First-principles data

ordered Ge0.75Si0.25 in P-4m2, No. 115 (+1.5% shear strain between [100] and [001]) was studied in Tersoff (force field) (remark: without LO-TO splitting), where its highest phonon wavenumber at q = 0 (without LO–TO splitting) equals 435 cm-1.